Simulation summary

Experimentally, Bi2Se3 (R-3m) has an electronic permittivity of 29 (in the basal plane, 298 K, from oscillator fit, free-carrier term separated, infrared reflectance). According to PBEsol, Bi2Se3 (R-3c) (remark: doubtful) has a mean electronic relative permittivity of 18.52 and a long-wavelength refractive index (mean over directions) of 4.303.
According to PBEsol, YAl₃O₆ (No. 148) has a mean electronic relative permittivity of 3.483, a long-wavelength refractive index (mean over directions) of 1.866 and a birefringence (extraordinary less ordinary index) of -0.114.
At the PBEsol level, NaLi₂V₃O₆ (No. 8) (remark: doubtful) shows a mean electronic relative permittivity of 10.23 and a long-wavelength refractive index (mean over directions) of 3.198.
At the PBEsol level, MgZnHfTiN4 (P2/m) (+2.4% biaxial strain in the (001) plane) (remark: doubtful) shows a mean electronic relative permittivity of 11.07 and a long-wavelength refractive index (mean over directions) of 3.327.
At the r2SCAN+D3(BJ) level, HfSi₅C₆ (No. 146) (under biaxial strain of -1.5% in the (0001) plane) shows a mean electronic relative permittivity of 7.850, a long-wavelength refractive index (mean over directions) of 2.802 and a birefringence (extraordinary less ordinary index) of 0.087.
According to PBEsol, Al₅PAsSb₃ (No. 44) (remark: doubtful) has a mean electronic relative permittivity of 10.98 and a long-wavelength refractive index (mean over directions) of 3.314.
At the PBEsol level, Y3AgO6 (P2/m) (remark: doubtful) shows a mean electronic relative permittivity of 5.539 and a long-wavelength refractive index (mean over directions) of 2.353.
According to PBEsol, Na2La4Ta2S11O (P1) has a mean electronic relative permittivity of 8.244 and a long-wavelength refractive index (mean over directions) of 2.871.
According to PBEsol, Cd₃PbSe₄ (No. 160) (remark: doubtful) has a mean electronic relative permittivity of 7.991 and a long-wavelength refractive index (mean over directions) of 2.827.
According to PBEsol, KSbSe₂ (No. 166) (remark: doubtful) has a mean electronic relative permittivity of 10.59 and a long-wavelength refractive index (mean over directions) of 3.254.
At the LDA level, Mg₆Se₅S (No. 189) shows a mean electronic relative permittivity of 6.556, a long-wavelength refractive index (mean over directions) of 2.560 and a birefringence (extraordinary less ordinary index) of 0.003.
According to EV93, Zn3Al2S5Se (R3) (-1.5% biaxial strain in the (0001) plane, other dimensions held) has a mean electronic relative permittivity of 5.090, a long-wavelength refractive index (mean over directions) of 2.256 and a birefringence (extraordinary less ordinary index) of 0.029.
At the r²SCAN level, MgAl2Se4 (Fd-3m) shows a mean electronic relative permittivity of 6.062, a long-wavelength refractive index (mean over directions) of 2.462 and a birefringence (extraordinary less ordinary index) of 0.000.
At the r²SCAN level, AgCd₂GaS₄ (No. 121) shows a mean electronic relative permittivity of 5.806 and a long-wavelength refractive index (mean over directions) of 2.410.
At the PBEsol level, Ti2Pt2PbSi (R3m) (remark: doubtful) shows a mean electronic relative permittivity of 21.53 and a long-wavelength refractive index (mean over directions) of 4.640.
According to PBEsol, NaLi₂Ag₃C₆ (No. 155) has a mean electronic relative permittivity of 4.334 and a long-wavelength refractive index (mean over directions) of 2.082.
According to N12, Cs₃Rb₂CuSb₂ (No. 166) (remark: doubtful) has a mean electronic relative permittivity of 7.640 and a long-wavelength refractive index (mean over directions) of 2.764.
At the r²SCAN level, RbAlCl₆ (No. 1) shows a mean electronic relative permittivity of 2.372 and a long-wavelength refractive index (mean over directions) of 1.540.
At the PBEsol level, ZnCd3Te3Se (R3m) (remark: doubtful: two programs disagree under PBEsol) shows a mean electronic relative permittivity of 9.003 and a long-wavelength refractive index (mean over directions) of 3.001.
According to PBEsol, Zn₅S₃Te₂ (No. 119) (remark: doubtful) has a mean electronic relative permittivity of 7.504, a mean lattice thermal conductivity at 300 K of 8.285 W/(m K), a lattice thermal conductivity across the c axis at 300 K of 9.593 W/(m K), a mean lattice thermal conductivity at 300 K with a single isotope of each element of 8.573 W/(m K) and a long-wavelength refractive index (mean over directions) of 2.739.
At the r²SCAN level, La₄Se₃O₄ (No. 38) (remark: doubtful: the k-mesh, or the interpolation on it, may be too coarse) shows a mean electronic relative permittivity of 7.615.
At the PBEsol level, Ga₂SeTe₂ (No. 8) (remark: doubtful) shows a mean electronic relative permittivity of 10.38 and a long-wavelength refractive index (mean over directions) of 3.221.
At the r²SCAN level, Ag2Sc4BiAsSe4 (C222) shows a mean electronic relative permittivity of 7.275 and a long-wavelength refractive index (mean over directions) of 2.697.
According to AK13, LuNbO₄ (No. 125) has a mean electronic relative permittivity of 4.609, a long-wavelength refractive index (mean over directions) of 2.147 and a birefringence (extraordinary less ordinary index) of 0.066.
According to AK13, LiBC4As4 (P-43m) has a mean electronic relative permittivity of 2.916, a long-wavelength refractive index (mean over directions) of 1.708 and a birefringence (extraordinary less ordinary index) of 0.000.
In experiments on ZnSe (F-43m), the electronic permittivity is 5.9 (cubic) and the refractive index is 2.4 (infrared). According to r2SCAN+D3(BJ)-ATM, ZnSe has a mean electronic relative permittivity of 6.393, a long-wavelength refractive index (mean over directions) of 2.529 and a birefringence (extraordinary less ordinary index) of 0.000.
According to r²SCAN, SrZnO₂ (No. 152) has a mean electronic relative permittivity of 3.636, a long-wavelength refractive index (mean over directions) of 1.907 and a birefringence (extraordinary less ordinary index) of 0.006.
At the PBEsol level, TiSnSe₄ (No. 17) (remark: doubtful) shows a mean electronic relative permittivity of 9.915, a mean lattice thermal conductivity at 300 K of 0.459 W/(m K), a mean lattice thermal conductivity at 300 K with a single isotope of each element of 0.463 W/(m K) and a long-wavelength refractive index (mean over directions) of 3.149.
According to LDA, CaMgAgAlS₄ (No. 82) has a mean electronic relative permittivity of 4.924, a long-wavelength refractive index (mean over directions) of 2.219 and a birefringence (extraordinary less ordinary index) of -0.104.
According to PBEsol, Li2ZnScInSe4S (Cm) has a mean electronic relative permittivity of 5.932 and a long-wavelength refractive index (mean over directions) of 2.436.
As measured, Ga2O3 (β, C2/m) has an electronic permittivity of 3.53 and a refractive index of 1.89. According to r2SCAN+D3(BJ)-ATM, Ga2O3 (Pbcn) has a mean electronic relative permittivity of 4.207 and a long-wavelength refractive index (mean over directions) of 2.051.
According to PBEsol, BaCd2O3 (P-3m1) (remark: doubtful) has a mean electronic relative permittivity of 5.911 and a long-wavelength refractive index (mean over directions) of 2.431.